Calculated properties

With r2SCAN meta-GGA, we obtain for Cu2HgGeTe2S2 in Fmm2 a density of 6.19 g/cc, an E_compound − E_competing phases of 81 meV/atom and an energy of cohesion of 3.03 eV per atom. Calculations on a neutral missing oxygen atom in Li2Mg9HfW4O24 in R3 with r2SCAN+U yield a vacancy-induced Δμ_tot of 0.00 μB. Calculations on Ca6Dy4As6S3 in C2/m with r2SCAN meta-GGA yield a density of 4.79 g/cc and an E_compound − E_competing phases of 91 meV/atom. With r2SCAN meta-GGA, we obtain for Sr2Ge4TeO12 in P4/nbm a density of 4.83 g/cc, an E_compound − E_competing phases of 129 meV/atom and an energy of cohesion of 4.88 eV per atom. With r2SCAN meta-GGA, we obtain for the (001) surface of WTe3O12 in P-1 (another cut) (remark: may be polar) a surface energy per unit area of 1.91 J/m². Calculations on Ba16Hf8S35 in C2 with r2SCAN+rVV10 yield a net magnetic moment μ of 0.00 Bohr magnetons per atom. Calculations on Cs10LiBiCu4Nb4Te20 in C2 with HSE06 hybrid DFT yield a bandgap calculated with spin–orbit coupling (SOC) of 0.76 eV. Calculations on a neutral S vacancy in Y5SiS4 in I4/m with r2SCAN meta-GGA yield a vacancy-induced Δμ_tot of 0.00 μB. With r2SCAN meta-GGA, we obtain for Li4Sr2CaGe2N6(010) in Cm a surface energy per unit area of 1.02 J/m². Calculations on ordered chalcopyrite ZnSnP2 with r2SCAN+rVV10 yield a net magnetic moment μ of 0.00 Bohr magnetons per atom. Calculations on Ca16Hf15TeO48 in P1 with PBE0 yield a ΔEf of -3.37 eV per atom. Calculations on the (110) surface of TiNi2Rh in P4/mmm with r2SCAN meta-GGA yield a surface energy per unit area of 2.67 J/m². Calculations on MgAl2Ge2N4 in P-3m1 with HSE06 hybrid DFT yield a calculated energy gap of 2.50 eV. With r2SCAN meta-GGA, we obtain for TaW10Mo3As in P4/nmm a ΔEf of -0.04 eV per atom. With r2SCAN+U+rVV10, we obtain for MgHg2 in P-3m1 a density of 10.74 g/cc, an E_compound − E_competing phases of 36 meV/atom and a D(EF) of 0.35 per eV per atom. With r2SCAN meta-GGA, we obtain for Co2Ta5O14 in P4_2/mnm (remark: the magnetic order is undecided) a net magnetic moment μ of 0.24 Bohr magnetons per atom.